{"formula": "BaCaMg4Bi4", "sg": "P-3m1", "xc": "r2SCAN meta-GGA", "formation energy from the elements [eV atom⁻¹]": -0.75}